crystal & space group & system & functional & result \\
\hline
PtDySb & I$\bar{4}$m2 & ε_[001] = -1%, uniaxial & GGA-PBEsol & volume 23 Å³ per atom \\
ordered Rh$_5$Sn$_{0.5}$Ge$_{2.5}$ & Pm & - & r²SCAN & density 10.88 g/cm³; mean distance to the nearest neighbour 2.459 Å; lattice constant a 5.537 Å; lattice constant b 3.994 Å; lattice constant c 10.44 Å; β of the conventional cell 92.92 ° \\
CoVGe & Pnma & (001)-plane biaxial strain: -0.8% & r²SCAN & longest distance from Co to its first shell of neighbours 2.886 Å; strain normal to the (001) plane 0.686 % \\
HgPd$_2$Sc$_3$ & P4/mmm & - & BEEF-vdW & formation energy -0.7 eV per atom \\
FeMgSe & P-3m1 & - & LDA (VWN) & net magnetic moment 0.7 μB per atom \\
GaAlS$_2$Te & Pmm2 & +3% shear, axes [100] and [001] & HSE & mean distance to the nearest neighbour 2.343 Å; shortest distance from Al to its first shell of neighbours 2.269 Å; longest distance from Al to its first shell of neighbours 2.563 Å \\
TaCoNi & Cmcm & - & GGA-PBEsol & elastic Debye temperature 385.7 K \\
Zn$_2$Hg$_2$CdSe$_5$ & R3m & - & r²SCAN & elastic constant C33 101.7 GPa; elastic constant C44 15.13 GPa; Poisson's ratio (Hill average) 0.352; longitudinal speed of sound in a polycrystal 3.474 km/s; transverse speed of sound in a polycrystal 1.658 km/s; elastic Debye temperature 186.1 K \\
ZnHg$_2$S$_2$Se & I4mm & - & GGA-PBEsol & volume 20 Å³ per atom \\
HfSeH$_2$ & R3m & - & vdW-DF2 & elastic constant C33 177.8 GPa; elastic constant C44 45.00 GPa; Poisson's ratio (Hill average) 0.249; longitudinal speed of sound in a polycrystal 4.533 km/s; transverse speed of sound in a polycrystal 2.621 km/s; elastic Debye temperature 368.3 K \\
MgBa$_2$SeO$_6$ & Fm$\bar{3}$m & (001)-plane biaxial strain: +1.2% & LDA & calculated band gap 0.9 eV \\
PtBa$_4$ & Pm$\bar{3}$m & (001)-plane biaxial strain: +0.75% & r²SCAN+rVV10 & volume 51 Å³ per atom \\